Calculated properties

r2SCAN+U predicts that spinel ZnIn<sub>2</sub>O<sub>4</sub> has a density of 6.71 g/cm³ and an energy above competing phases of 33 meV/atom. G0W0 with the Bethe-Salpeter equation (from r2SCAN) predicts that orthorhombic Ti<sub>3</sub>SnO<sub>8</sub> (space group Immm) has a calculated optical gap by G0W0 and the Bethe-Salpeter equation of 3.19 eV, an energy of the lowest direct exciton by G0W0 and the Bethe-Salpeter equation of 3.19 eV and a calculated binding energy of the exciton that the optical gap counts of 0.27 eV. r²SCAN predicts that triclinic Ca<sub>7</sub>InNb<sub>8</sub>F<sub>48</sub> (space group P-1) has a density of 2.92 g/cm³, an energy above competing phases of 36 meV/atom, a cohesive energy of 5.27 eV/atom and a states at Fermi level of 0.34 per eV per atom. HSE06+D3 predicts that GeAsTe3 (space group P21/m) has a calculated band gap of 0.00 eV. r²SCAN predicts that Mg3IrO6 (space group R-3) has a bulk modulus of 144 GPa. G0W0 from r2SCAN (with r2SCAN's spin-orbit coupling added) predicts that tetragonal AgZn<sub>2</sub>AlTe<sub>4</sub> (space group I-42m) has a calculated least direct gap by G0W0 with spin-orbit coupling of 2.05 eV and a calculated excess of the least direct gap over the band gap by G0W0 with spin-orbit coupling of 0.00 eV. r²SCAN gives Li2HgHfF8 (space group I-4) a bulk modulus of 85 GPa. HSE06 gives orthorhombic ordered In<sub>0.5</sub>Al<sub>0.5</sub>N (space group Pna2<sub>1</sub>) a magnetic moment of 0.00 μB/atom. DD-r2SCANH with spin-orbit coupling predicts that La2O2(CO3) (space group C2/c) has an excess of the least direct gap over the band gap by DD-r2SCANH of 0.00 eV. r²SCAN predicts that the (20-1) face of monoclinic Ti<sub>8</sub>C<sub>3</sub>N<sub>4</sub> (space group C2/m) has a surface energy of 1.70 J/m2. LDA gives V5Ge (space group Cmmm) a bulk modulus of 211 GPa. r²SCAN gives orthorhombic Li<sub>3</sub>Ca<sub>2</sub> (space group Fdd2) a volume of 30.0 Å³/atom.